## ordered Sr$_{1.5}$Ca$_{0.5}$Zn(110) surface in P4/mmm, 5.5 Å thick film
DFT-HSE06 results
remark: doubtful: it includes the strain energy of another functional's geometry
surface energy per unit area: 0.4 J/m²

## In$_2$Ga$_4$N$_5$As in P3, neutral vacancy on the N sublattice (next to 3 Ga and 1 In), pure-element reservoirs, 36-atom supercell
DFT-HSE06 results
remark: doubtful: it includes the strain energy of another functional's geometry
E$_f$: 3.3 eV

## CaCu$_2$S$_2$(11$\bar{2}$0) surface in P$\bar{3}$m1, 3.8 Å thick film
DFT-r2SCAN results
conduction band minimum below the vacuum level: 2.3 eV

## InSnI$_3$(0001) surface in R$\bar{3}$, 7.8 Å thick film
DFT-r2SCAN results
E$_{vac}$ − E$_{VBM}$: 5.0 eV

## Y5GaAl4 in P4/mmm
TASK results
DOS near E$_F$ (about ±0.2 eV): 0.304 states/eV per atom

## V2MoMn in Fm-3m, Zn substituting for Mn, 1 in 8
DFT-r2SCAN results
cell length a: 5.936 Å
average of the 8 shortest interatomic distances from the doping site: 2.643 Å
per-atom volume change ΔV/V$_0$: 0.826 %

## Ta$_2$MoSe$_4$Te$_2$ in P3m1, neutral Ta-on-Mo antisite defect, pure-element reservoirs, 36-atom supercell
DFT-r2SCAN results
remark: doubtful: it includes the strain energy of another functional's geometry
E$_f$: -0.1 eV

## AgCdInSe$_3$(010) surface in Cm, 8.5 Å thick film
DFT-r2SCAN results
conduction band minimum below the vacuum level: 4.3 eV

## In$_2$Bi$_2$Te$_5$ in P$\bar{3}$m1
DFT (LDA) results
remark: doubtful
DOS near E$_F$ (about ±0.4 eV): 0.364 states/eV per atom

## Zr2Pd4ZnAl in P-3m1, (10-10) surface, 3.7 Å film
DFT-r2SCAN results
computed bandgap: 0.0 eV

## Rb$_2$Zn$_2$OS$_2$ in C2/m, neutral interstitial S, pure-element reservoirs, 28-atom supercell
optB88-vdW results
remark: doubtful: it includes the strain energy of another functional's geometry
E$_f$: 1.0 eV

## ZrTiMoIr in F$\bar{4}$3m, neutral H interstitial defect, 32-site supercell
DFT-PBEsol results
DOS near E$_F$ (about ±0.4 eV): 0.692 states/eV per atom

## Pd6AuIn8 in R-3
DFT-PBEsol results
C$_{33}$: 204.1 GPa
C$_{44}$: 34.43 GPa
ν$_{VRH}$: 0.355
v$_L$ (polycrystal): 4.000 km s⁻¹
transverse sound velocity v$_t$ of the polycrystalline aggregate: 1.897 km s⁻¹
Debye temperature derived from elastic moduli: 236.4 K

## Cu4PdO8 in F-43m
DFT (LDA) results
magnetic moment per atom: 0.0 μ_B/atom

## ordered AlP$_{0.6}$As$_{0.4}$(100) surface in C2, 8.8 Å thick film
HISS results
computed minimum direct band gap: 1.395 eV

## Pd$_2$AuSnSb in P3m1
r²SCAN+SOC results
DOS near E$_F$ (about ±0.4 eV): 0.378 states/eV per atom

## Ti$_6$PdSn in Pm$\bar{3}$, neutral Ti-on-Sn antisite defect, 32-site supercell
r²SCAN+D3(BJ)-ATM+SOC results
DOS near E$_F$ (about ±0.4 eV): 1.279 states/eV per atom

## MgZr$_2$In in I4/mmm
DFT-HSE06 results
DOS near E$_F$ (about ±0.4 eV): 0.732 states/eV per atom

## monoclinic BaAgBiS₃ in P2₁/m
DD-r²SCANH results
computed widest DOS gap near the Fermi level E$_F$: 2.144 eV
computed HOMO-LUMO energy gap ΔE$_{HL}$: 2.144 eV

## MoPt$_4$(100) surface in I4/m, 6.2 Å thick film
r²SCAN+SOC results
remark: doubtful: it includes the strain energy of another functional's geometry
surface energy per unit area: 2.7 J/m²

## In$_2$ScAgPd$_2$ in I4mm
DFT-r2SCAN results
mass density: 8.960 g/cm^3
⟨d$_{NN}$⟩: 2.851 Å
cell length a: 4.794 Å
lattice parameter c: 19.20 Å
mean Pd–neighbor distance (8 nearest neighbors): 2.875 Å
mean Ag–neighbor distance (8 nearest neighbors): 2.898 Å

## Sr$_2$ZnNBi(010) surface in P2$_1$/m, 8.4 Å thick film
HISS results
conduction band minimum below the vacuum level: 2.6 eV

## IrRh2CoAl4 in R-3m, (11-20) surface, 10.4 Å film
DFT (LDA) results
electron work function: 5.1 eV

## Pd$_7$Ag$_2$(10$\bar{1}$1) surface in P$\bar{3}$1m, 10.6 Å thick film
EV93 results
electron work function: 4.1 eV

## SrCa$_2$Au$_3$(101) surface in P4/mmm, 13.8 Å thick film
r²SCAN+SOC results
electron work function: 3.1 eV

## In8P3As5 in R3m, neutral As-on-P antisite (site 2 of 3), 48-atom cell
r²SCAN0 results
computed widest DOS gap near the Fermi level E$_F$: 1.498 eV
computed HOMO-LUMO energy gap ΔE$_{HL}$: 1.498 eV

## KClF$_2$(11$\bar{2}$0) surface in R$\bar{3}$m, 6.5 Å thick film
DFT-HSE06 results
surface energy per unit area: 0.2 J/m²

## Y$_4$SnPTe$_2$ in P2/m
DFT (LDA) results
DOS near E$_F$ (about ±0.4 eV): 0.315 states/eV per atom

## alpha-LiNbWO$_6$
sX-LDA results
computed minimum direct band gap: 3.752 eV

## Be$_6$NiZn(11$\bar{2}$0) surface in R$\bar{3}$m, 5.5 Å thick film
r²SCAN+rVV10 results
DOS near E$_F$ (about ±0.2 eV): 0.351 states/eV per atom

## Rh$_5$Ge$_3$(100) surface in Pbam, 8.1 Å thick film
DFT-HSE06 results
remark: doubtful: it includes the strain energy of another functional's geometry
surface energy per unit area: 1.7 J/m²

## Y2Cu2O5 in C2/m, (010) surface, 3.9 Å film
MS-B86bl results
E$_{vac}$ − E$_{VBM}$: 4.4 eV